Computed values

## clean Co(0001) surface, surface Co atom (bonded to 9 Co, and to C of the adsorbate; 0.1 Å above the adsorbate-free surface's top heavy atom; one of 6 alike) beside reacted InMe3 (split into CH3In (on Co) and 2 × CH3 (on Co)), coverage 1.19 per nm²
PBEsol ΔSCF on r2SCAN+rVV10 geometries results
remark: its lab check passed, but had no case like this; other products may be lower; about the mean of a spin-split line
XPS chemical shift of Co 2p3/2 from the substrate component: -0.14 eV